Crystal, Symmetry, Case, Method, Result
TiSe5, Cmcm, -, r2SCAN+D3(BJ), lattice constant a 3.562 Å; lattice constant b 13.40 Å; lattice constant c 12.13 Å; density 5.076 g/cm³; mean distance to the nearest neighbour 2.491 Å; shortest distance from Ti to its first shell of neighbours 2.618 Å
C13H10N4Te5, C2, +0.75% isotropic strain within the (010) plane, HSE06+D3, lattice constant a 19.61 Å; lattice constant b 6.727 Å; lattice constant c 7.978 Å; density 2.912 g/cm³; mean distance to the nearest neighbour 1.295 Å; shortest distance from C to its first shell of neighbours 1.082 Å